## ZrScFe7 [Cm]
PBEsol results
N(E) within ~0.2 eV of EF: 0.848 states/eV per atom
spin polarization near the Fermi level: -8.50 %
maximum local spin moment: 2.163 μB

## W3BC3 [Imm2]
BEEF-vdW results
N(E) within ~0.2 eV of EF: 0.509 states/eV per atom

## YGe2 [Cmcm]
AM05 results
N(E) within ~0.2 eV of EF: 0.440 states/eV per atom

## Y4BiS3 [I4/mmm]
vdW-DF3-opt1 results
N(E) within ~0.2 eV of EF: 0.430 states/eV per atom

## V2CSb [P63/mmc], (0001)-plane biaxial strain: +4.5%, cell clamped out of plane
LDA results
N(E) within ~0.2 eV of EF: 1.017 states/eV per atom

## MnCu5As [P4/mmm]
SCAN+rVV10 results
N(E) within ~0.2 eV of EF: 0.428 states/eV per atom
spin polarization near the Fermi level: -14.70 %
maximum local spin moment: 4.094 μB

## WC-type TaC
PBEsol+SOC results
N(E) within ~0.2 eV of EF: 0.786 states/eV per atom

## Sb2B2P3As [P3m1]
OFR2 results
N(E) within ~0.2 eV of EF: 0.238 states/eV per atom

## ZrMoSi [P-62m]
AM05 results
N(E) within ~0.2 eV of EF: 1.079 states/eV per atom

## MoZn4Cd2 [I4/mmm]
r2SCAN+rVV10 results
remark: doubtful: the average over energy may be far from the value at the Fermi level itself, and can even change the other way
N(E) within ~0.2 eV of EF: 0.612 states/eV per atom

## Zr5Ru4Co [P4/mmm]
PBEsol results
N(E) within ~0.2 eV of EF: 0.472 states/eV per atom

## BaMgIn3 [I-4m2], at 1 GPa
MN15-L results
N(E) within ~0.2 eV of EF: 0.329 states/eV per atom